When TlHF₂ (space group R-3m) is calculated with PET-MAD-S 1.6 (machine-learned potential), the bulk modulus K is 24 GPa.